Relaxed structures from a DFT study of Mg on Al's site next to interstitial Cu in Al2O3 (R-3c)

They can include metastable forms, forms that only their symmetry keeps from distorting, and reference structures, such as a clean host or a free molecule. Many lattices were held, and may come from another functional. Learned potentials proposed many of the starting structures, and made any amorphous part.

A supercell with the defect (75 Al, 1 Cu, 1 Mg and 114 O atoms, charge +1, net moment 1 μB), relaxed in HSE06:
191
Lattice="4.7596 10.9917 -4.3321 7.1393 -9.6178 -4.3321 -11.8989 -1.374 -4.3321" pbc="T T T"
Al 0.015 -0.005 -11.116
Mg -2.349 1.37 -10.886
Al 0 -2.746 -10.594
Al 2.396 1.367 -10.604
O 1.493 -0.02 -9.759
O -0.606 1.277 -9.762
O 1.691 2.864 -9.755
O -3.105 5.379 -9.751
O -3.104 -5.381 -9.747
O -0.926 -4.112 -9.739
O -3.117 -2.872 -9.747
O 1.651 -2.86 -9.747
O 4.043 -1.267 -9.748
O -0.732 -1.247 -9.746
O -3.304 -0.029 -9.685
O 6.218 -0.001 -9.741
O 4.035 1.258 -9.749
O -3.146 2.857 -9.675
O -0.932 4.103 -9.749
Al -4.757 -5.486 -8.913
Al -0.009 -5.49 -8.897
Al -2.375 -1.442 -8.907
Al 2.405 -1.388 -8.911
Al 7.139 -1.376 -8.904
Al 4.756 2.749 -8.91
Al -4.835 2.777 -8.882
Al 0.078 2.776 -8.934
Al -2.38 6.882 -8.908
Cu -2.379 1.375 -8.689
Al -4.744 -8.225 -8.452
Al 0.083 -0.002 -8.456
Al -2.382 -4.136 -8.422
Al 2.373 -4.119 -8.417
Al -4.81 -0.043 -8.404
Al 4.76 0.003 -8.425
Al 9.532 -0.015 -8.447
Al 2.4 4.129 -8.423
Al -2.41 4.18 -8.425
Al -4.754 8.239 -8.428
O 10.329 1.442 -7.72
O 7.999 2.709 -7.701
O -3.824 -9.611 -7.599
O -1.644 -8.354 -7.582
O -4.022 -6.751 -7.58
O 0.723 -6.746 -7.583
O -6.206 -5.478 -7.583
O -1.458 -5.489 -7.576
O 3.299 -5.482 -7.578
O -4.026 -4.229 -7.579
O 0.723 -4.225 -7.576
O 5.489 -4.226 -7.588
O -6.411 -2.633 -7.584
O -1.653 -2.617 -7.58
O 3.111 -2.634 -7.582
O 7.868 -2.633 -7.583
O -3.827 -1.377 -7.556
O 0.927 -1.374 -7.584
O 5.685 -1.368 -7.581
O 10.445 -1.379 -7.58
O -6.431 -0.115 -7.572
O 3.111 -0.113 -7.582
O 7.882 -0.103 -7.57
O -1.636 -0.039 -7.575
O 0.731 1.498 -7.57
O 5.475 1.487 -7.577
O -1.522 2.73 -7.555
O -6.232 2.753 -7.572
O 3.301 2.751 -7.579
O -4.046 4.004 -7.558
O 0.716 3.999 -7.59
O 5.484 4.01 -7.576
O -6.413 5.606 -7.578
O -1.649 5.608 -7.58
O 3.108 5.607 -7.577
O -3.833 6.864 -7.585
O 0.921 6.861 -7.578
O -6.398 8.119 -7.585
O -1.652 8.127 -7.582
O -4.024 9.726 -7.588
O -4.075 1.447 -7.478
Al -7.115 -6.858 -6.782
Al 7.127 1.391 -6.766
Al -2.37 -6.869 -6.742
Al 2.367 -6.855 -6.739
Al -4.772 -2.759 -6.731
Al 0.005 -2.742 -6.735
Al 4.762 -2.743 -6.741
Al 9.517 -2.746 -6.741
Al -7.156 1.371 -6.726
Al 2.394 1.373 -6.734
Al -4.767 5.505 -6.73
Al 0 5.495 -6.734
Al 4.759 5.496 -6.738
Al -2.379 9.611 -6.739
Al -2.413 1.379 -6.429
Al -4.752 -5.497 -6.262
Al 0 -5.487 -6.253
Al -7.146 -1.376 -6.256
Al 2.381 -1.372 -6.259
Al 7.134 -1.369 -6.264
Al -9.517 2.754 -6.257
Al 4.758 2.751 -6.258
Al -2.378 6.867 -6.257
Al 2.377 6.863 -6.255
Al 7.14 6.868 -6.264
Al 2.365 -9.618 -6.247
Al 4.768 -5.482 -6.249
Al -2.403 -1.41 -6.227
Al 0.029 2.744 -6.242
Al -4.796 2.764 -6.222
O 4.033 -9.745 -5.457
O 6.424 -8.122 -5.461
O 3.826 -6.864 -5.455
O 1.623 -8.122 -5.44
O -0.917 -6.858 -5.412
O -3.111 -5.613 -5.408
O 1.649 -5.599 -5.412
O 6.436 -5.582 -5.447
O -5.49 -4.017 -5.414
O -0.734 -4.001 -5.416
O 4.034 -4.007 -5.411
O -8.061 -2.751 -5.419
O -3.311 -2.765 -5.406
O 1.453 -2.743 -5.416
O 6.216 -2.74 -5.418
O -10.245 -1.493 -5.418
O -5.492 -1.491 -5.416
O -0.738 -1.47 -5.428
O 4.028 -1.487 -5.418
O -7.871 0.111 -5.416
O 1.65 0.114 -5.421
O 6.407 0.115 -5.41
O -10.432 1.378 -5.422
O -5.692 1.373 -5.395
O -0.919 1.394 -5.361
O 3.838 1.375 -5.414
O -7.87 2.641 -5.413
O 1.661 2.636 -5.413
O 6.421 2.636 -5.401
O -5.501 4.244 -5.403
O -0.738 4.22 -5.426
O 4.033 4.234 -5.41
O -3.305 5.496 -5.416
O 1.454 5.486 -5.42
O 6.206 5.508 -5.411
O -0.727 6.752 -5.415
O 4.026 6.754 -5.414
O 1.648 8.347 -5.414
O 6.417 8.35 -5.42
O 3.846 9.584 -5.449
O -3.102 0.082 -5.348
O -3.144 2.64 -5.34
Al 4.762 -8.245 -4.674
Al -2.381 -4.13 -4.565
Al 2.38 -4.118 -4.574
Al -9.517 -0.002 -4.579
Al 0.014 -0.007 -4.559
Al 4.743 -0.008 -4.576
Al -2.382 4.143 -4.553
Al 2.382 4.12 -4.569
Al 4.766 8.24 -4.58
Al -4.784 -0.014 -4.548
Al 2.366 -6.873 -4.11
Al -4.762 -2.758 -4.084
Al -0.001 -2.755 -4.089
Al 4.761 -2.743 -4.096
Al -7.142 1.378 -4.084
Al 2.384 1.374 -4.088
Al 0.005 5.499 -4.091
Al 4.737 5.51 -4.087
Al -2.381 1.375 -3.939
O 5.495 -6.893 -3.382
O -1.656 -2.867 -3.259
O 3.111 -2.866 -3.252
O 0.732 -1.267 -3.259
O 3.299 -0.007 -3.253
O 0.737 1.257 -3.255
O 0.928 4.123 -3.261
O 3.111 -5.399 -3.238
O 0.924 -4.125 -3.25
O -4.041 -1.273 -3.248
O -6.223 -0.006 -3.248
O -1.448 -0.012 -3.233
O -4.047 1.258 -3.227
O -1.646 2.876 -3.23
O 3.107 2.861 -3.248
O 3.102 5.387 -3.246
Al -2.385 -1.393 -2.411
Al 2.38 -1.381 -2.411
Al 0.019 2.753 -2.414
Al 0.008 -0.014 -1.921
